Simulation summary

* monoclinic ordered Sn0.5Ge0.5Se0.375S0.125Te0.5 in No. 8: rev-vdW-DF2 excess enthalpy over a mechanical mixture of Pm SnGeSTe and Pm SnGeSeTe 2.361 meV per atom